Within PBEsol at r²SCAN's lattice, C on As's site next to Te on As's site in CuAu-I ordered InGaAs2 (P-4m2) (In and Ga in alternate (001) planes (the real alloy is mostly random), charge 0, Cs symmetry) is found to have an average C–Ga bond length (2 bonds of the defect C, 64-site supercell, single k-point) of 2.021 Å.